With PBEsol on HSE06 geometries, we obtain for Fe on Ga's site next to interstitial N in wurtzite GaN (P63mc) (charge -1, spin 3/2, about Cs symmetry, nucleus: Ga with 4 N at 1.91 to 1.98 Å, 3.24 Å from the atom with the most spin, mean of 2 alike) (remark: the isotropic part lacks core polarization) an isotropic ⁶⁹Ga hyperfine coupling a of 8.88 MHz and an axial ⁶⁹Ga hyperfine coupling b (A∥ = a + 2b) of 0.89 MHz.

With HSE06 hybrid DFT, we obtain for Pb<sub>Ga</sub> in β-gallia (C2/m) (charge 0, spin 1/2, on the Ga site with 6 O at a mean 2.00 Å, about Cs symmetry, nucleus: Ga with 4 O at 1.81 to 1.85 Å, 3.44 Å from the atom with the most spin, mean of 2 alike) (remark: this charge is never the stable one; the isotropic part lacks core polarization) an isotropic ⁶⁹Ga hyperfine coupling a of 28.0 MHz and an axial ⁶⁹Ga hyperfine coupling b (A∥ = a + 2b) of 1.92 MHz.